Simulation summary

When neutral ruthenium on the gallium site in tetragonal BGa2Ru2Y [P4/mmm, no. 123] (24-site supercell, all Δμ = 0 relative to the elemental phases) is calculated with PBEsol, the ΔEf is 2.33 eV.
We ran HSE06 on a chlorine-for-oxygen substitution (site 2 of 6) in orthorhombic NbO8Ti3 [Pmm2, no. 25] (sublattice concentration 1/16) and found that its near-Fermi-level density of states (DOS, window half-width ≈ 0.4 eV) is 0.179 states/eV per atom.
We ran LDA on Sn substituting for In (site 1 of 2) in Pd12CuIn3 [P4/mmm] (1 in 6) (remark: doubtful: it includes the strain energy of another functional's geometry) and found that its substitutional energy is -0.31 eV.
When the (100) surface of Au2Zn2Al [Cmc21] (8.7 Å film) is calculated with r²SCAN, the work function is 4.74 eV.